DFT results

Task: estimate the RPBE ΔSCF on r2SCAN+rVV10 geometries result for a C atom (bonded to 3 H and C; one of 2 alike) of intact adsorbed iPrOH on clean Cu(111) (surface coverage 1.14 nm⁻²) (remark: not checked against measurements; the hole is probably overscreened in this small cell).
Answer: core-level C 1s binding-energy shift (relative to C bonded to 3 H and C in gaseous iPrOH, after adding the adsorbate-free surface's work function) -0.99 eV